Calculated properties

WC predicts that HfTe (space group P-6m2, No. 187) has an average DOS within approximately ±0.2 eV of the Fermi level of 0.132 states/eV per atom.